Relaxed structures from a DFT study of the ligand transfer O* + CH3COCl → O-CO(CH3)* + Cl*, which hands Cl to a top Zn atom (originally bonded to 3 O) on bare wurtzite ZnO(10-10)

They can include metastable forms and reference structures, such as a clean host or a free molecule. Learned potentials proposed many of the starting structures, and made any amorphous part.

A slab (C2ClH3O65Zn64), relaxed in r2SCAN+rVV10 with the first 64 atoms held:
135
Lattice="12.232 0 0 -5.4269 10.9622 0 0 0 27.5" pbc="T T F"
O 2.527 0.332 6
O 8.643 0.332 6
O 4.228 3.072 6
O 10.344 3.072 6
O -0.187 5.813 6
O 5.929 5.813 6
O 1.514 8.554 6
O 7.63 8.554 6
Zn 0.992 1.289 6.344
Zn 7.108 1.289 6.344
Zn 2.693 4.03 6.344
Zn 8.809 4.03 6.344
Zn -1.722 6.77 6.344
Zn 4.394 6.77 6.344
Zn -0.02 9.511 6.344
Zn 6.096 9.511 6.344
Zn 3.892 1.382 6.815
Zn 10.008 1.382 6.815
Zn -0.522 4.123 6.815
Zn 5.593 4.123 6.815
Zn 1.179 6.863 6.815
Zn 7.295 6.863 6.815
Zn -3.236 9.604 6.815
Zn 2.88 9.604 6.815
O 5.562 0.35 6.964
O 11.678 0.35 6.964
O 1.147 3.091 6.964
O 7.263 3.091 6.964
O 2.848 5.832 6.964
O 8.964 5.832 6.964
O -1.566 8.572 6.964
O 4.55 8.572 6.964
O 3.349 1.715 8.765
O 9.465 1.715 8.765
O -1.066 4.455 8.765
O 5.05 4.455 8.765
O 0.635 7.196 8.765
O 6.751 7.196 8.765
O -3.779 9.936 8.765
O 2.336 9.936 8.765
Zn 6.102 0.01 8.878
Zn 12.218 0.01 8.878
Zn 1.687 2.75 8.878
Zn 7.803 2.75 8.878
Zn 3.389 5.491 8.878
Zn 9.505 5.491 8.878
Zn -1.026 8.231 8.878
Zn 5.09 8.231 8.878
Zn 3.021 0.02 9.675
Zn 9.136 0.02 9.675
Zn 4.722 2.76 9.675
Zn 10.838 2.76 9.675
Zn 0.307 5.501 9.675
Zn 6.423 5.501 9.675
Zn 2.008 8.242 9.675
Zn 8.124 8.242 9.675
O 0.285 1.722 9.758
O 6.401 1.722 9.758
O 1.986 4.463 9.758
O 8.102 4.463 9.758
O -2.428 7.203 9.758
O 3.688 7.203 9.758
O -0.727 9.944 9.758
O 5.389 9.944 9.758
O 2.49 0.344 11.558
O 8.598 0.348 11.553
Zn 0.825 1.39 11.636
Zn 6.92 1.395 11.642
O 4.189 3.076 11.567
O 10.306 3.096 11.554
Zn 2.518 4.127 11.645
Zn 8.624 4.136 11.64
O -0.221 5.83 11.555
O 5.899 5.84 11.565
Zn -1.902 6.872 11.64
Zn 4.221 6.879 11.647
O 1.483 8.571 11.556
O 7.603 8.577 11.559
Zn -0.195 9.617 11.64
Zn 5.925 9.604 11.634
Zn 9.998 1.383 12.416
Zn -0.514 4.116 12.425
Zn 5.585 4.123 12.435
Zn 1.182 6.858 12.432
Zn 2.883 9.597 12.433
O 11.662 0.35 12.537
Zn 3.877 1.362 12.472
O 8.952 5.828 12.544
Zn 7.299 6.878 12.461
O -1.561 8.563 12.54
Zn -3.222 9.597 12.466
O 5.555 0.347 12.553
O 1.145 3.079 12.564
O 7.251 3.09 12.55
O 2.849 5.825 12.557
O 4.554 8.574 12.574
O 9.453 1.716 14.329
O -1.065 4.457 14.333
O 0.644 7.195 14.341
O 2.337 9.937 14.343
Zn 12.226 0.003 14.438
O 3.343 1.688 14.382
O 5.051 4.455 14.355
O 6.771 7.215 14.376
O -3.767 9.935 14.35
Zn 6.082 0.009 14.497
Zn 1.684 2.733 14.519
Zn 7.784 2.755 14.495
Zn 3.382 5.493 14.51
Zn 9.492 5.494 14.482
Zn -1.033 8.24 14.484
Zn 5.104 8.246 14.527
Zn -1.231 2.658 14.923
Zn 3.88 10.876 14.935
Zn 4.887 2.646 14.964
Zn 0.479 5.395 14.952
Zn 6.6 5.403 14.957
Zn 2.185 8.133 14.958
Zn -3.928 8.158 15.09
Zn -2.259 10.872 15.149
O 0.285 1.689 15.32
O 6.43 1.699 15.323
O 2.011 4.436 15.325
O 8.133 4.441 15.318
O -2.373 7.164 15.297
O 3.727 7.19 15.328
O -0.681 9.908 15.323
O 5.429 9.957 15.356
O 2.165 0.185 17.092
H 5.974 10.909 17.37
C -4.232 10.628 17.54
Cl -4.302 8.795 17.589
C -0.041 0.264 18.066
H 0.057 1.345 18.072
H 6.531 10.813 19.048

A slab (C2ClH3O65Zn64), relaxed in r2SCAN+rVV10 with the first 64 atoms held:
135
Lattice="12.232 0 0 -5.4269 10.9622 0 0 0 27.5" pbc="T T F"
O 2.527 0.332 6
O 8.643 0.332 6
O 4.228 3.072 6
O 10.344 3.072 6
O -0.187 5.813 6
O 5.929 5.813 6
O 1.514 8.554 6
O 7.63 8.554 6
Zn 0.992 1.289 6.344
Zn 7.108 1.289 6.344
Zn 2.693 4.03 6.344
Zn 8.809 4.03 6.344
Zn -1.722 6.77 6.344
Zn 4.394 6.77 6.344
Zn -0.02 9.511 6.344
Zn 6.096 9.511 6.344
Zn 3.892 1.382 6.815
Zn 10.008 1.382 6.815
Zn -0.522 4.123 6.815
Zn 5.593 4.123 6.815
Zn 1.179 6.863 6.815
Zn 7.295 6.863 6.815
Zn -3.236 9.604 6.815
Zn 2.88 9.604 6.815
O 5.562 0.35 6.964
O 11.678 0.35 6.964
O 1.147 3.091 6.964
O 7.263 3.091 6.964
O 2.848 5.832 6.964
O 8.964 5.832 6.964
O -1.566 8.572 6.964
O 4.55 8.572 6.964
O 3.349 1.715 8.765
O 9.465 1.715 8.765
O -1.066 4.455 8.765
O 5.05 4.455 8.765
O 0.635 7.196 8.765
O 6.751 7.196 8.765
O -3.779 9.936 8.765
O 2.336 9.936 8.765
Zn 6.102 0.01 8.878
Zn 12.218 0.01 8.878
Zn 1.687 2.75 8.878
Zn 7.803 2.75 8.878
Zn 3.389 5.491 8.878
Zn 9.505 5.491 8.878
Zn -1.026 8.231 8.878
Zn 5.09 8.231 8.878
Zn 3.021 0.02 9.675
Zn 9.136 0.02 9.675
Zn 4.722 2.76 9.675
Zn 10.838 2.76 9.675
Zn 0.307 5.501 9.675
Zn 6.423 5.501 9.675
Zn 2.008 8.242 9.675
Zn 8.124 8.242 9.675
O 0.285 1.722 9.758
O 6.401 1.722 9.758
O 1.986 4.463 9.758
O 8.102 4.463 9.758
O -2.428 7.203 9.758
O 3.688 7.203 9.758
O -0.727 9.944 9.758
O 5.389 9.944 9.758
O 2.485 0.349 11.557
O 8.605 0.332 11.568
Zn 0.808 1.393 11.643
Zn 6.942 1.39 11.632
O 4.191 3.093 11.555
O 10.306 3.093 11.559
Zn 2.509 4.134 11.641
Zn 8.628 4.136 11.645
O -0.214 5.838 11.56
O 5.9 5.831 11.559
Zn -1.891 6.877 11.647
Zn 4.219 6.873 11.641
O 1.478 8.572 11.551
O 7.596 8.575 11.557
Zn -0.199 9.602 11.636
Zn 5.918 9.617 11.64
Zn 3.883 1.383 12.427
Zn 10.004 1.378 12.431
Zn -0.523 4.129 12.438
Zn 5.591 4.121 12.436
Zn 7.298 6.863 12.438
Zn -3.233 9.597 12.438
O 5.55 0.351 12.53
O 2.851 5.823 12.545
Zn 1.194 6.87 12.461
O 4.553 8.567 12.549
Zn 2.874 9.572 12.468
O 11.669 0.348 12.558
O 1.137 3.087 12.553
O 7.255 3.082 12.56
O 8.963 5.83 12.558
O -1.569 8.572 12.569
O 3.351 1.717 14.342
O 9.462 1.717 14.349
O 5.049 4.452 14.349
O 0.657 7.201 14.343
O 6.757 7.206 14.349
Zn 6.107 0.001 14.428
O -1.064 4.456 14.355
O -3.778 9.936 14.351
O 2.333 9.907 14.37
Zn 12.211 0.006 14.504
Zn 1.68 2.757 14.5
Zn 7.793 2.751 14.505
Zn 3.375 5.507 14.495
Zn 9.501 5.493 14.511
Zn -1.001 8.232 14.52
Zn 5.071 8.232 14.496
Zn 3.883 10.865 14.929
Zn -1.212 2.65 14.957
Zn 4.899 2.652 14.955
Zn 0.483 5.411 14.97
Zn 6.589 5.406 14.962
Zn -3.921 8.13 14.964
Zn -2.235 10.877 14.956
Zn 2.141 8.142 15.211
O 0.321 1.696 15.322
O 6.426 1.677 15.332
O 2.016 4.443 15.317
O 8.123 4.443 15.322
O -2.383 7.186 15.327
O 3.733 7.176 15.319
O 5.416 9.923 15.327
O -0.684 9.95 15.324
H 6.635 0.38 17.023
O 1.133 8.36 17.031
H 2.663 10.392 17.443
C 0.845 9.352 17.654
C 1.63 10.605 17.726
Cl -0.612 9.341 18.63
H 7.015 0.074 18.724

A slab (C2ClH3O65Zn64), relaxed in r2SCAN+rVV10 with the first 64 atoms held:
135
Lattice="12.232 0 0 -5.4269 10.9622 0 0 0 27.5" pbc="T T F"
O 2.527 0.332 6
O 8.643 0.332 6
O 4.228 3.072 6
O 10.344 3.072 6
O -0.187 5.813 6
O 5.929 5.813 6
O 1.514 8.554 6
O 7.63 8.554 6
Zn 0.992 1.289 6.344
Zn 7.108 1.289 6.344
Zn 2.693 4.03 6.344
Zn 8.809 4.03 6.344
Zn -1.722 6.77 6.344
Zn 4.394 6.77 6.344
Zn -0.02 9.511 6.344
Zn 6.096 9.511 6.344
Zn 3.892 1.382 6.815
Zn 10.008 1.382 6.815
Zn -0.522 4.123 6.815
Zn 5.593 4.123 6.815
Zn 1.179 6.863 6.815
Zn 7.295 6.863 6.815
Zn -3.236 9.604 6.815
Zn 2.88 9.604 6.815
O 5.562 0.35 6.964
O 11.678 0.35 6.964
O 1.147 3.091 6.964
O 7.263 3.091 6.964
O 2.848 5.832 6.964
O 8.964 5.832 6.964
O -1.566 8.572 6.964
O 4.55 8.572 6.964
O 3.349 1.715 8.765
O 9.465 1.715 8.765
O -1.066 4.455 8.765
O 5.05 4.455 8.765
O 0.635 7.196 8.765
O 6.751 7.196 8.765
O -3.779 9.936 8.765
O 2.336 9.936 8.765
Zn 6.102 0.01 8.878
Zn 12.218 0.01 8.878
Zn 1.687 2.75 8.878
Zn 7.803 2.75 8.878
Zn 3.389 5.491 8.878
Zn 9.505 5.491 8.878
Zn -1.026 8.231 8.878
Zn 5.09 8.231 8.878
Zn 3.021 0.02 9.675
Zn 9.136 0.02 9.675
Zn 4.722 2.76 9.675
Zn 10.838 2.76 9.675
Zn 0.307 5.501 9.675
Zn 6.423 5.501 9.675
Zn 2.008 8.242 9.675
Zn 8.124 8.242 9.675
O 0.285 1.722 9.758
O 6.401 1.722 9.758
O 1.986 4.463 9.758
O 8.102 4.463 9.758
O -2.428 7.203 9.758
O 3.688 7.203 9.758
O -0.727 9.944 9.758
O 5.389 9.944 9.758
O 2.492 0.343 11.562
O 8.603 0.349 11.556
Zn 0.819 1.39 11.639
Zn 6.925 1.391 11.643
O 4.198 3.096 11.562
O 10.308 3.091 11.556
Zn 2.52 4.135 11.642
Zn 8.626 4.129 11.638
O -0.219 5.833 11.557
O 5.896 5.833 11.557
Zn -1.894 6.879 11.635
Zn 4.22 6.872 11.644
O 1.475 8.573 11.557
O 7.594 8.568 11.556
Zn -0.203 9.615 11.644
Zn 5.919 9.609 11.642
Zn 3.89 1.382 12.435
Zn 10.008 1.377 12.43
Zn -0.519 4.118 12.43
Zn 1.182 6.861 12.437
Zn -3.243 9.59 12.449
Zn 2.883 9.596 12.433
O 11.673 0.348 12.548
Zn 5.598 4.131 12.454
O 8.963 5.83 12.531
Zn 7.292 6.861 12.461
O 5.552 0.346 12.558
O 1.145 3.086 12.554
O 7.256 3.086 12.552
O 2.844 5.828 12.56
O -1.572 8.566 12.562
O 4.546 8.567 12.558
O 9.464 1.716 14.34
O -1.066 4.465 14.34
O 0.628 7.2 14.35
O 2.331 9.935 14.343
O 3.353 1.715 14.353
O 5.061 4.454 14.367
O 6.771 7.18 14.352
O -3.775 9.936 14.355
Zn 6.092 0.007 14.505
Zn 12.216 0.016 14.492
Zn 1.685 2.75 14.503
Zn 7.797 2.762 14.497
Zn 3.394 5.489 14.511
Zn 9.485 5.504 14.451
Zn -1.052 8.224 14.506
Zn 5.107 8.219 14.508
Zn -1.222 2.659 14.946
Zn 0.49 5.392 14.948
Zn 3.88 10.873 14.945
Zn 4.905 2.649 14.968
Zn 2.186 8.131 14.954
Zn -2.227 10.873 14.961
Zn 6.571 5.401 15.083
Zn -3.977 8.173 15.093
O 0.311 1.706 15.322
O 6.441 1.696 15.325
O 2.02 4.44 15.325
O 8.158 4.443 15.314
O -2.413 7.17 15.344
O 3.721 7.185 15.32
O -0.698 9.912 15.331
O 5.417 9.929 15.305
O 6.497 5.975 17.292
H -2.782 6.421 17.33
Cl 7.348 8.437 17.505
C 7.436 6.597 17.666
C 8.752 6.154 18.145
H 8.737 5.078 18.297
H -3.18 6.707 19.033

A slab (C2ClH3O65Zn64), relaxed in r2SCAN+rVV10 with the first 64 atoms held:
135
Lattice="12.232 0 0 -5.4269 10.9622 0 0 0 27.5" pbc="T T F"
O 2.527 0.332 6
O 8.643 0.332 6
O 4.228 3.072 6
O 10.344 3.072 6
O -0.187 5.813 6
O 5.929 5.813 6
O 1.514 8.554 6
O 7.63 8.554 6
Zn 0.992 1.289 6.344
Zn 7.108 1.289 6.344
Zn 2.693 4.03 6.344
Zn 8.809 4.03 6.344
Zn -1.722 6.77 6.344
Zn 4.394 6.77 6.344
Zn -0.02 9.511 6.344
Zn 6.096 9.511 6.344
Zn 3.892 1.382 6.815
Zn 10.008 1.382 6.815
Zn -0.522 4.123 6.815
Zn 5.593 4.123 6.815
Zn 1.179 6.863 6.815
Zn 7.295 6.863 6.815
Zn -3.236 9.604 6.815
Zn 2.88 9.604 6.815
O 5.562 0.35 6.964
O 11.678 0.35 6.964
O 1.147 3.091 6.964
O 7.263 3.091 6.964
O 2.848 5.832 6.964
O 8.964 5.832 6.964
O -1.566 8.572 6.964
O 4.55 8.572 6.964
O 3.349 1.715 8.765
O 9.465 1.715 8.765
O -1.066 4.455 8.765
O 5.05 4.455 8.765
O 0.635 7.196 8.765
O 6.751 7.196 8.765
O -3.779 9.936 8.765
O 2.336 9.936 8.765
Zn 6.102 0.01 8.878
Zn 12.218 0.01 8.878
Zn 1.687 2.75 8.878
Zn 7.803 2.75 8.878
Zn 3.389 5.491 8.878
Zn 9.505 5.491 8.878
Zn -1.026 8.231 8.878
Zn 5.09 8.231 8.878
Zn 3.021 0.02 9.675
Zn 9.136 0.02 9.675
Zn 4.722 2.76 9.675
Zn 10.838 2.76 9.675
Zn 0.307 5.501 9.675
Zn 6.423 5.501 9.675
Zn 2.008 8.242 9.675
Zn 8.124 8.242 9.675
O 0.285 1.722 9.758
O 6.401 1.722 9.758
O 1.986 4.463 9.758
O 8.102 4.463 9.758
O -2.428 7.203 9.758
O 3.688 7.203 9.758
O -0.727 9.944 9.758
O 5.389 9.944 9.758
O 5.895 5.819 11.542
O 7.589 8.587 11.537
O 2.497 0.319 11.594
O 8.593 0.36 11.558
Zn 0.823 1.383 11.634
O 4.237 3.1 11.587
O 10.32 3.088 11.562
Zn 2.547 4.126 11.634
Zn 8.633 4.113 11.632
O -0.203 5.827 11.553
Zn -1.863 6.86 11.604
Zn 4.23 6.868 11.638
O 1.454 8.557 11.563
Zn -0.198 9.63 11.624
Zn 5.903 9.607 11.64
Zn 6.913 1.412 11.657
Zn 10.001 1.378 12.447
Zn -0.49 4.117 12.447
Zn 7.313 6.852 12.398
Zn 2.848 9.608 12.433
O 11.678 0.342 12.55
Zn 3.887 1.393 12.454
O 1.166 3.077 12.53
Zn 5.609 4.169 12.54
O 8.998 5.836 12.525
Zn 1.206 6.822 12.461
O -1.612 8.571 12.526
O 4.51 8.58 12.527
Zn -3.305 9.585 12.512
O 5.546 0.339 12.576
O 7.261 3.097 12.575
O 2.87 5.813 12.554
O 6.785 7.19 14.209
O -1.084 4.449 14.317
O 0.605 7.211 14.332
Zn -0.926 8.374 14.314
O 3.346 1.748 14.376
O 9.449 1.707 14.364
Zn 9.445 5.378 14.377
Zn 5.099 8.181 14.443
O 2.314 9.944 14.358
Zn -0.003 0.005 14.481
Zn 6.089 0.039 14.531
Zn 1.666 2.813 14.489
Zn 7.782 2.786 14.537
O 5.092 4.527 14.456
Zn 3.356 5.481 14.524
O -3.769 9.829 14.476
Zn -1.217 2.647 14.947
Zn 2.176 8.124 14.946
Zn 3.901 10.846 14.949
Zn 4.893 2.714 14.998
Zn -2.286 10.926 14.992
O 0.331 1.695 15.286
O 6.412 1.721 15.343
O 1.931 4.501 15.301
O 8.106 4.489 15.321
Zn 0.334 5.462 15.256
Zn 6.547 5.565 15.315
O 3.713 7.192 15.296
O -0.744 9.941 15.348
O 5.444 9.886 15.266
Zn 7.918 8.219 15.392
O -2.359 7.213 15.5
C -1.695 7.055 16.635
O -0.802 6.208 16.756
Cl 6.926 7.138 17.156
H -1.499 8.96 17.438
C -1.974 8.017 17.738
H -3.042 8.188 17.861
H -1.534 7.666 18.666

A slab (C2ClH3O65Zn64), relaxed in r2SCAN+rVV10 with the first 64 atoms held:
135
Lattice="12.232 0 0 -5.4269 10.9622 0 0 0 27.5" pbc="T T F"
O 2.527 0.332 6
O 8.643 0.332 6
O 4.228 3.072 6
O 10.344 3.072 6
O -0.187 5.813 6
O 5.929 5.813 6
O 1.514 8.554 6
O 7.63 8.554 6
Zn 0.992 1.289 6.344
Zn 7.108 1.289 6.344
Zn 2.693 4.03 6.344
Zn 8.809 4.03 6.344
Zn -1.722 6.77 6.344
Zn 4.394 6.77 6.344
Zn -0.02 9.511 6.344
Zn 6.096 9.511 6.344
Zn 3.892 1.382 6.815
Zn 10.008 1.382 6.815
Zn -0.522 4.123 6.815
Zn 5.593 4.123 6.815
Zn 1.179 6.863 6.815
Zn 7.295 6.863 6.815
Zn -3.236 9.604 6.815
Zn 2.88 9.604 6.815
O 5.562 0.35 6.964
O 11.678 0.35 6.964
O 1.147 3.091 6.964
O 7.263 3.091 6.964
O 2.848 5.832 6.964
O 8.964 5.832 6.964
O -1.566 8.572 6.964
O 4.55 8.572 6.964
O 3.349 1.715 8.765
O 9.465 1.715 8.765
O -1.066 4.455 8.765
O 5.05 4.455 8.765
O 0.635 7.196 8.765
O 6.751 7.196 8.765
O -3.779 9.936 8.765
O 2.336 9.936 8.765
Zn 6.102 0.01 8.878
Zn 12.218 0.01 8.878
Zn 1.687 2.75 8.878
Zn 7.803 2.75 8.878
Zn 3.389 5.491 8.878
Zn 9.505 5.491 8.878
Zn -1.026 8.231 8.878
Zn 5.09 8.231 8.878
Zn 3.021 0.02 9.675
Zn 9.136 0.02 9.675
Zn 4.722 2.76 9.675
Zn 10.838 2.76 9.675
Zn 0.307 5.501 9.675
Zn 6.423 5.501 9.675
Zn 2.008 8.242 9.675
Zn 8.124 8.242 9.675
O 0.285 1.722 9.758
O 6.401 1.722 9.758
O 1.986 4.463 9.758
O 8.102 4.463 9.758
O -2.428 7.203 9.758
O 3.688 7.203 9.758
O -0.727 9.944 9.758
O 5.389 9.944 9.758
O 5.896 5.818 11.542
O 7.589 8.588 11.537
O 2.497 0.319 11.594
O 8.593 0.362 11.558
Zn 0.823 1.383 11.634
O 4.237 3.1 11.587
O 10.32 3.089 11.562
Zn 2.546 4.126 11.634
Zn 8.632 4.112 11.631
O -0.203 5.827 11.553
Zn -1.863 6.86 11.604
Zn 4.231 6.868 11.637
O 1.454 8.559 11.561
Zn -0.199 9.63 11.625
Zn 5.903 9.608 11.641
Zn 6.912 1.411 11.658
Zn 10.001 1.379 12.448
Zn -0.49 4.118 12.448
Zn 7.313 6.853 12.397
Zn 2.847 9.609 12.433
Zn 3.887 1.392 12.454
O 1.165 3.077 12.53
Zn 5.608 4.169 12.539
O 8.997 5.835 12.525
Zn 1.209 6.823 12.456
O -1.612 8.57 12.527
O 4.509 8.58 12.527
Zn -3.305 9.584 12.514
O 5.546 0.339 12.577
O 11.678 0.343 12.551
O 7.261 3.097 12.576
O 2.871 5.813 12.553
O 6.785 7.191 14.209
O -1.083 4.452 14.32
O 0.609 7.212 14.323
Zn -0.925 8.37 14.316
O 3.345 1.746 14.376
O 9.448 1.712 14.365
Zn 9.443 5.373 14.373
Zn 5.097 8.182 14.444
O 2.312 9.947 14.357
Zn 6.084 0.036 14.536
Zn 12.229 0.004 14.483
Zn 1.666 2.812 14.49
Zn 7.78 2.788 14.54
O 5.092 4.526 14.455
Zn 3.357 5.483 14.523
O -3.769 9.827 14.479
Zn -1.215 2.647 14.947
Zn 2.174 8.127 14.947
Zn 3.897 10.851 14.947
Zn 4.891 2.714 14.998
Zn -2.283 10.924 14.992
Zn 0.341 5.466 15.249
O 0.331 1.695 15.288
O 6.41 1.721 15.343
O 1.934 4.5 15.3
O 8.105 4.491 15.327
Zn 6.545 5.566 15.313
O 3.71 7.193 15.297
O 5.438 9.889 15.262
Zn 7.919 8.217 15.395
O -0.746 9.934 15.351
O -2.361 7.206 15.504
C -1.697 7.052 16.638
O -0.77 6.239 16.75
Cl 6.902 7.149 17.153
H -2.303 8.923 17.453
C -2.075 7.913 17.794
H -2.974 7.501 18.257
H -1.265 7.934 18.517

A slab (C2ClH3O65Zn64), relaxed in r2SCAN+rVV10 with the first 64 atoms held:
135
Lattice="12.232 0 0 -5.4269 10.9622 0 0 0 27.5" pbc="T T F"
O 2.527 0.332 6
O 8.643 0.332 6
O 4.228 3.072 6
O 10.344 3.072 6
O -0.187 5.813 6
O 5.929 5.813 6
O 1.514 8.554 6
O 7.63 8.554 6
Zn 0.992 1.289 6.344
Zn 7.108 1.289 6.344
Zn 2.693 4.03 6.344
Zn 8.809 4.03 6.344
Zn -1.722 6.77 6.344
Zn 4.394 6.77 6.344
Zn -0.02 9.511 6.344
Zn 6.096 9.511 6.344
Zn 3.892 1.382 6.815
Zn 10.008 1.382 6.815
Zn -0.522 4.123 6.815
Zn 5.593 4.123 6.815
Zn 1.179 6.863 6.815
Zn 7.295 6.863 6.815
Zn -3.236 9.604 6.815
Zn 2.88 9.604 6.815
O 5.562 0.35 6.964
O 11.678 0.35 6.964
O 1.147 3.091 6.964
O 7.263 3.091 6.964
O 2.848 5.832 6.964
O 8.964 5.832 6.964
O -1.566 8.572 6.964
O 4.55 8.572 6.964
O 3.349 1.715 8.765
O 9.465 1.715 8.765
O -1.066 4.455 8.765
O 5.05 4.455 8.765
O 0.635 7.196 8.765
O 6.751 7.196 8.765
O -3.779 9.936 8.765
O 2.336 9.936 8.765
Zn 6.102 0.01 8.878
Zn 12.218 0.01 8.878
Zn 1.687 2.75 8.878
Zn 7.803 2.75 8.878
Zn 3.389 5.491 8.878
Zn 9.505 5.491 8.878
Zn -1.026 8.231 8.878
Zn 5.09 8.231 8.878
Zn 3.021 0.02 9.675
Zn 9.136 0.02 9.675
Zn 4.722 2.76 9.675
Zn 10.838 2.76 9.675
Zn 0.307 5.501 9.675
Zn 6.423 5.501 9.675
Zn 2.008 8.242 9.675
Zn 8.124 8.242 9.675
O 0.285 1.722 9.758
O 6.401 1.722 9.758
O 1.986 4.463 9.758
O 8.102 4.463 9.758
O -2.428 7.203 9.758
O 3.688 7.203 9.758
O -0.727 9.944 9.758
O 5.389 9.944 9.758
O 2.476 0.353 11.543
O 7.604 8.559 11.544
O 8.592 0.359 11.55
Zn 0.805 1.384 11.643
Zn 6.918 1.399 11.624
O 4.175 3.071 11.582
O 10.318 3.079 11.564
Zn 8.658 4.148 11.616
O -0.196 5.806 11.57
O 5.921 5.867 11.595
Zn -1.883 6.848 11.639
Zn 4.22 6.873 11.63
O 1.518 8.566 11.568
Zn -0.176 9.588 11.613
Zn 5.96 9.613 11.618
Zn 2.5 4.125 11.652
Zn 5.548 4.151 12.436
Zn -3.189 9.574 12.43
O 5.514 0.364 12.476
Zn 3.816 1.366 12.516
Zn 9.974 1.369 12.471
O 7.226 3.124 12.477
Zn -0.511 4.096 12.465
Zn 1.194 6.856 12.455
Zn 7.34 6.9 12.523
O -1.53 8.541 12.519
O 4.564 8.589 12.546
Zn 2.895 9.635 12.477
O 11.636 0.342 12.56
O 1.159 3.056 12.601
O 2.875 5.816 12.581
O 8.966 5.817 12.556
O -3.82 9.945 14.211
O 9.443 1.791 14.331
Zn 7.824 2.94 14.337
O 2.293 9.925 14.336
Zn 0.514 10.856 14.335
Zn 0.049 0.071 14.416
O 5.098 4.377 14.415
O -1.078 4.462 14.363
O 0.639 7.193 14.358
Zn 5.076 8.146 14.374
O 3.409 1.634 14.486
Zn 3.41 5.445 14.534
Zn 9.489 5.533 14.514
O 6.812 7.289 14.455
Zn -1.065 8.231 14.492
Zn 1.738 2.709 14.566
Zn 5.029 2.525 14.978
Zn -1.235 2.662 14.99
Zn 0.476 5.391 14.971
Zn 6.576 5.48 15.001
Zn 2.185 8.135 14.969
O 6.658 1.566 15.19
Zn 8.422 0.484 15.332
O 0.292 1.697 15.343
O 2.014 4.433 15.333
O -2.424 7.199 15.296
O 3.742 7.182 15.32
Zn -3.924 8.324 15.342
O -0.76 9.922 15.297
O 8.102 4.496 15.35
O 5.368 9.896 15.415
Zn -2.422 10.816 15.353
C 4.859 9.944 16.606
O 3.921 10.727 16.889
Cl -3.622 9.867 17.151
H 5.886 8.178 17.254
C 5.371 9.039 17.675
H 4.548 8.723 18.313
H 6.089 9.601 18.276

A slab (C2ClH3O65Zn64), relaxed in r2SCAN+rVV10 with the first 64 atoms held:
135
Lattice="12.232 0 0 -5.4269 10.9622 0 0 0 27.5" pbc="T T F"
O 2.527 0.332 6
O 8.643 0.332 6
O 4.228 3.072 6
O 10.344 3.072 6
O -0.187 5.813 6
O 5.929 5.813 6
O 1.514 8.554 6
O 7.63 8.554 6
Zn 0.992 1.289 6.344
Zn 7.108 1.289 6.344
Zn 2.693 4.03 6.344
Zn 8.809 4.03 6.344
Zn -1.722 6.77 6.344
Zn 4.394 6.77 6.344
Zn -0.02 9.511 6.344
Zn 6.096 9.511 6.344
Zn 3.892 1.382 6.815
Zn 10.008 1.382 6.815
Zn -0.522 4.123 6.815
Zn 5.593 4.123 6.815
Zn 1.179 6.863 6.815
Zn 7.295 6.863 6.815
Zn -3.236 9.604 6.815
Zn 2.88 9.604 6.815
O 5.562 0.35 6.964
O 11.678 0.35 6.964
O 1.147 3.091 6.964
O 7.263 3.091 6.964
O 2.848 5.832 6.964
O 8.964 5.832 6.964
O -1.566 8.572 6.964
O 4.55 8.572 6.964
O 3.349 1.715 8.765
O 9.465 1.715 8.765
O -1.066 4.455 8.765
O 5.05 4.455 8.765
O 0.635 7.196 8.765
O 6.751 7.196 8.765
O -3.779 9.936 8.765
O 2.336 9.936 8.765
Zn 6.102 0.01 8.878
Zn 12.218 0.01 8.878
Zn 1.687 2.75 8.878
Zn 7.803 2.75 8.878
Zn 3.389 5.491 8.878
Zn 9.505 5.491 8.878
Zn -1.026 8.231 8.878
Zn 5.09 8.231 8.878
Zn 3.021 0.02 9.675
Zn 9.136 0.02 9.675
Zn 4.722 2.76 9.675
Zn 10.838 2.76 9.675
Zn 0.307 5.501 9.675
Zn 6.423 5.501 9.675
Zn 2.008 8.242 9.675
Zn 8.124 8.242 9.675
O 0.285 1.722 9.758
O 6.401 1.722 9.758
O 1.986 4.463 9.758
O 8.102 4.463 9.758
O -2.428 7.203 9.758
O 3.688 7.203 9.758
O -0.727 9.944 9.758
O 5.389 9.944 9.758
O 2.504 0.354 11.542
O 7.579 8.571 11.537
O 8.591 0.359 11.558
Zn 0.825 1.383 11.638
O 4.203 3.046 11.587
O 10.31 3.12 11.562
Zn 2.535 4.107 11.634
Zn 8.617 4.126 11.624
O -0.21 5.816 11.553
O 5.924 5.84 11.594
Zn -1.872 6.847 11.605
Zn 4.229 6.87 11.634
O 1.486 8.563 11.562
Zn -0.18 9.622 11.632
Zn 5.917 9.63 11.64
Zn 6.905 1.399 11.657
Zn 9.987 1.404 12.433
Zn 1.195 6.832 12.446
Zn -3.221 9.588 12.398
Zn 2.877 9.607 12.448
O 11.647 0.373 12.527
Zn 3.854 1.343 12.54
Zn -0.477 4.111 12.46
Zn 5.578 4.118 12.454
O 2.863 5.811 12.529
O 8.939 5.863 12.527
Zn 7.279 6.929 12.512
O -1.562 8.53 12.526
O 4.55 8.566 12.55
O 5.549 0.339 12.575
O 1.166 3.069 12.554
O 7.26 3.1 12.575
O -3.759 9.911 14.21
O -1.093 4.479 14.33
Zn 9.418 5.338 14.317
O 0.636 7.217 14.317
Zn 0.032 0.022 14.444
O 9.447 1.736 14.357
O 5.02 4.446 14.375
Zn -0.95 8.332 14.377
O 2.335 9.956 14.365
Zn 6.057 0.011 14.539
O 3.304 1.647 14.455
Zn 7.768 2.749 14.531
Zn 1.678 2.779 14.524
Zn 3.321 5.48 14.488
O 6.855 7.238 14.476
Zn 5.098 8.223 14.481
Zn -1.216 2.668 14.947
Zn 2.193 8.135 14.947
Zn 3.914 10.877 14.948
Zn 4.839 2.631 14.999
Zn 6.526 5.423 14.992
O 0.302 1.704 15.297
O 6.403 1.711 15.343
O 1.927 4.491 15.299
O 8.094 4.478 15.349
Zn 0.357 5.494 15.252
O 3.732 7.171 15.286
O -0.751 9.926 15.324
O 5.459 9.921 15.262
Zn -2.407 10.845 15.314
Zn -4.175 8.438 15.393
O -2.404 7.133 15.506
C -1.966 6.605 16.639
O -0.811 6.173 16.754
Cl -3.655 9.811 17.155
H 8.606 5.64 17.433
C -2.943 6.437 17.75
H -3.517 7.347 17.917
H -2.431 6.136 18.658
